DFT results

| compound | space group | case | functional | density of states N(E) averaged over approximately E_F ± 0.4 eV [states/eV per atom] |
|---|---|---|---|---|
| Sr2NbTiO6 | P4/mmm | neutral oxygen-site vacancy (next to 2 Nb), 30-atom cell | PBEsol | 0.271 |
| MnP-type PtGe | Pnma | arsenic on the germanium site, 1 in 16 | rev-vdW-DF2 | 0.294 |
| OsRu3B8 | Amm2 | neutral nitrogen in an interstitial position, 36-atom cell | LDA | 0.211 |
| TiNbSi4 | F222 | - | LDA | 0.290 |
| Y6GaB2Pb | P4/mmm | - | LDA | 0.588 |
| SnSi4C3Ge2 | Cm | - | PBE+D3(BJ) | 0.160 |
| Si2CGe | Pmn21 | aluminum on the silicon site (3-fold site), 12.5% Al | PBEsol | 0.112 |
| PdInSn | P3m1 | neutral Sn-on-In antisite, 27-atom cell | r2SCAN | 0.363 |